Simulation summary

Compound, Symmetry, Case, Method, Remark, Result
the reaction Al(CH3)2Cl* → Al(CH3)2* + Cl* on Co(0001), -, -, harmonic transition-state theory on RPBE//rev-vdW-DF2, "it probably has a faster way to split; only an estimate, as no saddle converged; a reactant or product has no intact minimum; further bonds break past the saddle", log10 of the backward rate constant in site⁻¹ s⁻¹ at 300 °C and unit coverages 2.7
4H-silicon carbide, -, "P–vacancy complex (P_Si–v_C), quasi-cubic (k) C and Si sites, total magnetic moment 0 μ_B for q = +1 and 1 μ_B for q = 0, metastable configuration for q = +1", r2SCAN, this method missed its lab check, (+1/0) donor level above the valence band 1.64 eV; (+1/0) donor level below the conduction band 0.97 eV
"thermal AB-cycle ALD of Ti5Si3 (A = TiCl4, B = SiH4) on Si/Ti-terminated Ti5Si3(0001)", -, "doses: 10 Pa for 2 s then 100 Pa for 10 s, with 5 s purges", a mean-field microkinetic model on RPBE//rev-vdW-DF2 (worse than guessing on published processes), this model missed its lab check; some by-products' volatility is assumed, "ALD window lower temperature limit, 50–400 °C scan 200 °C; ALD window upper limit (scan range 50–400 °C) 200 °C"
"nitrogen-doped polar orthorhombic HfO2 (space group Pca2_1), N on 3.12% of anion sites, compensating V_O on 1.56% of O sites", -, "(001) film, 0% biaxial strain, Hf32O61N2 supercell, uniform polarization reversal via the tetragonal phase", PBEsol, not checked against measurements, "energy barrier to polarisation reversal, ΔEb 71.0 meV per formula unit; ΔE between final and initial polarization states, E_final − E_initial, with dopants kept on their original sites 13.4 meV per formula unit; ferroelectric polarization Ps along c, half of the total reversal 2P_s 50.5 μC/cm2"
reactant complex of the gas-phase protolysis MoH2Cp2 + CH3CH2OH → MoH(CH3CH2O)Cp2 + H2, -, 2S+1 = 1, PBE0-D3(BJ)//ωB97X-D3(BJ), not checked against measurements, relative enthalpy at 298 K (vs. separated reactants) -31.1 kJ mol⁻¹
monoclinic zirconium dioxide, "P2_1/c, monoclinic", "Au atom occupying a Zr lattice site (Au_Zr), N↑ − N↓ equivalent to 1 μB at q = +2 and 0 μB at q = +1, higher-lying local minimum at q = +1", HSE06 + one-dimensional multiphonon theory, "the host also self-traps holes; such values missed their lab check badly, and real capture can be far faster", "hole-capture cross section of the +1 charge state at 300 K, direct multiphonon process 9.5e-20 cm²; hole-capture cross section of the +1 charge state at 150 K, direct multiphonon process 4e-21 cm²; hole-capture cross section of the +1 charge state at 450 K, direct multiphonon process 4.7e-19 cm²; hole capture coefficient Cp at 300 K by direct multiphonon capture, initial charge state +1 6.1e-13 cm³/s; apparent activation energy Eσ for hole capture at charge +1, from the cross-section near 300 K 0.11 eV"
amorphous In-Zn oxide (In:Zn = 1:2), -, "O atom (bonded to 1 In and 3 Zn; 3.45 Å from the defect) at interstitial H (charge -1; as a hydroxyl; nearest metals Zn at 2.5 Å, Zn at 2.6 Å, Zn at 2.6 Å, In at 2.7 Å and In at 2.7 Å)", r2SCAN, "such values missed their lab check; a learned potential made the glass; it may ionize in a larger cell; metals trap two of the electrons, and in HSE06 such forms are almost never as stable as charge +1; includes a lasting rearrangement of the glass", C_Q(¹⁷O) 3.75 MHz; η (EFG) 0.58
solid W(C5H4tBu)2Cl2, -, "molecular crystal, space group P21, hypothetical packing copied from the Mo analogue", r2SCAN+rVV10//rev-vdW-DF2, the same calculation in rev-vdW-DF2 missed its lab check on differences between like compounds; melting and decomposition are ignored, log₁₀[p_vap(25 °C)/Pa] -9.1; log₁₀[p_vap(200 °C)/Pa] 0.3; log₁₀[p_vap(250 °C)/Pa] 1.8; log₁₀[p_vap(300 °C)/Pa] 3.0; temperature for a sublimation pressure of 1 Torr 535 K
amorphous SiO2 with 4.1 OH groups/nm², -, "N atom (in C6H16N2Zr; bonded to 2 C and Zr; one of 2 alike) of the adsorbed product of the step O-H* + O-Zr(NEtMe)3* → (O)2Zr(NEtMe)2* + HNEtMe (earlier: Zr(NEtMe)4 binds at O-H and loses NEtMe as HNEtMe), adsorbate coverage of 0.69 per nm²", PBEsol ΔSCF on r2SCAN+rVV10 geometries, "its lab check passed, but had no case like this; one small patch, and a learned potential made the glass; the surface is metastable, as it has a lower form; the product may have lower forms", "N 1s core-level binding energy (CLBE, from the surface's pre-adsorption vacuum level, aligned to one measured peak) 403.42 eV"
GaN (gallium(III) nitride), -, "Sn–H complex (Sn_Ga–H_i), N↑ − N↓ equivalent to 1 μB at q = +1 and 0 μB at q = 0, higher-lying local minimum at q = 0", r2SCAN, "one charge is never the lowest (negative U); from an extrapolated curve; such barriers missed their lab check, and real ones can be far lower", classical electron capture barrier at charge +1 from the configuration coordinate diagram 0.00 eV
MgO, Fm-3m, "Ni on Mg's site, net spin 0 μB at charge +2 and 1 μB at charge +1", HISS, a lower electronic state was found; such values missed their lab check, "Franck–Condon energy EFC in final charge state +2, from the ground-state geometry of initial charge state +1 1.45 eV; HR factor, q = +2, starting at the q = +1 geometry 21; accepting-mode phonon energy ħΩ for charge state +2, along the +2/+1 configuration coordinate 64 meV; Franck–Condon energy EFC in final charge state +1, from the ground-state geometry of initial charge state +2 1.57 eV; HR factor, q = +1, starting at the q = +2 geometry 24; accepting-mode phonon energy ħΩ for charge state +1, along the +2/+1 configuration coordinate 60 meV"
"layered hexagonal (held flat) AlN with Mg on 25% of the cation sites and Hf on 25% of the cation sites, with the dopants confined to every second basal plane", -, "stress-free, Al24Mg12Hf12N48 cell", r2SCAN+rVV10, not checked against measurements, a 3.489 angstrom; c 4.352 angstrom